Ba2Au4Zn3Ga [P-4m2], neutral H interstitial defect, 30-atom host supercell by rMS-RPBEl => electronic density of states near the Fermi level (within about 0.4 eV) 0.425 states/eV per atom
Nb4GaC3 [P63/mmc], Hf substituting for Nb (3-fold site), 12.5% Hf by WC => electronic density of states near the Fermi level (within about 0.4 eV) 0.270 states/eV per atom
MnFeSn4 [I422], Re on the Mn site, site fraction 1/4 by DFT-r2SCAN => electronic density of states near the Fermi level (within about 0.4 eV) 0.480 states/eV per atom, spin polarisation of the electronic states near the Fermi level -18.01 %, total magnetization of the cell 18.02 μB, maximum local spin moment 3.562 μB
MgTiCu4 [P4/mmm] by MS1 => electronic density of states near the Fermi level (within about 0.4 eV) 0.463 states/eV per atom, spin polarisation of the electronic states near the Fermi level 15.61 %, maximum local spin moment 0.438 μB
Cd2HgMg2S4Se [Imm2] by r2SCAN-L => electronic density of states near the Fermi level (within about 0.4 eV) 0.140 states/eV per atom
Ta2WMoS8 [Imm2], Br substituting for S (site 4 of 4), 1 in 16 by HSE06+D3(BJ) => electronic density of states near the Fermi level (within about 0.4 eV) 0.261 states/eV per atom
ScIrNiIn [F-43m] by optB88-vdW => electronic density of states near the Fermi level (within about 0.4 eV) 0.593 states/eV per atom
TaSe2 [P-6m2], Pt substituting for Ta (site 3 of 3), 25% Pt by r2SCAN+D3(BJ) => electronic density of states near the Fermi level (within about 0.4 eV) 0.605 states/eV per atom
VSe2 [P63/mmc], neutral V vacancy (site 1 of 2), 36-atom cell by r2SCAN+D3(BJ)-ATM => electronic density of states near the Fermi level (within about 0.4 eV) 0.453 states/eV per atom, spin polarisation of the electronic states near the Fermi level 23.77 %, total magnetization of the cell 9.051 μB, maximum local spin moment 1.243 μB
ZrTiAs2Te2 [Imm2] by OFR2 => electronic density of states near the Fermi level (within about 0.4 eV) 0.237 states/eV per atom
Ti2Ir2Sn [P4/mbm], neutral Ti vacancy, 30-atom host supercell by HSE12s => electronic density of states near the Fermi level (within about 0.4 eV) 0.417 states/eV per atom
InGaAlSb3 [Amm2] by PBEsol+D3(BJ) => electronic density of states near the Fermi level (within about 0.4 eV) 0.366 states/eV per atom
Ta13Cr3 [Amm2], neutral Ta vacancy (site 3 of 7), 32-atom host supercell by MVS => electronic density of states near the Fermi level (within about 0.4 eV) 1.068 states/eV per atom
RhPd3Te6 [R3], Br on the Te site (site 2 of 2), site fraction 1/18 by WC => electronic density of states near the Fermi level (within about 0.4 eV) 0.525 states/eV per atom
CrCuAl [P4/nmm], Cd substituting for Al, 1 in 8 by DFT-PBEsol => electronic density of states near the Fermi level (within about 0.4 eV) 0.476 states/eV per atom
Ba4RhO6 [I4/mmm], neutral O vacancy (next to 6 Ba), 33-atom cell by DFT-HSE06 (remark: doubtful: the run may have ended in a false, metastable or unconverged electronic or spin state) => electronic density of states near the Fermi level (within about 0.4 eV) 0.225 states/eV per atom
TiRhZn [P-3m1], Hf on the Ti site, site fraction 1/12 by BEEF-vdW => electronic density of states near the Fermi level (within about 0.4 eV) 0.607 states/eV per atom
SnSbAs2 [R3m], Cd substituting for Sb, 1 in 7 by rVV10 (remark: doubtful: the average over energy may be far from the value at the Fermi level itself, and can even change the other way) => electronic density of states near the Fermi level (within about 0.4 eV) 0.460 states/eV per atom
MoCrPt14 [P4/mmm], neutral antisite Cr on the Pt sublattice (site 3 of 5), 32-atom host supercell by DFT-PBEsol => electronic density of states near the Fermi level (within about 0.4 eV) 1.089 states/eV per atom, spin polarisation of the electronic states near the Fermi level 21.01 %, total magnetization of the cell 6.086 μB, maximum local spin moment 2.517 μB
CsAgCl3 [I4/mmm] by DFT-r2SCAN (remark: doubtful) => electronic density of states near the Fermi level (within about 0.4 eV) 0.227 states/eV per atom
Mg2HfPt3 [P-3m1], neutral antisite Pt on the Hf sublattice, 36-atom host supercell by DFT-r2SCAN => electronic density of states near the Fermi level (within about 0.4 eV) 0.420 states/eV per atom
manganese aluminum [P4/mmm] by DFT-HSE06 => electronic density of states near the Fermi level (within about 0.4 eV) 0.381 states/eV per atom, spin polarisation of the electronic states near the Fermi level -44.03 %, maximum local spin moment 3.886 μB; vs lab value: MnAl (τ, P4/mmm): ordered moment = 1.94 μB (for Mn)
FeCo4Ga3 [R-3m], Ni on the Co site (8-fold site), site fraction 1/16 by DFT-r2SCAN => electronic density of states near the Fermi level (within about 0.4 eV) 0.516 states/eV per atom, spin polarisation of the electronic states near the Fermi level -12.89 %, total magnetization of the cell 25.37 μB, maximum local spin moment 3.027 μB
RuCoCu2 [P4/mmm], Mn on the Co site, site fraction 1/9 by DFT-HSE06 => electronic density of states near the Fermi level (within about 0.4 eV) 0.471 states/eV per atom, spin polarisation of the electronic states near the Fermi level 3.64 %, total magnetization of the cell 22.57 μB, maximum local spin moment 4.015 μB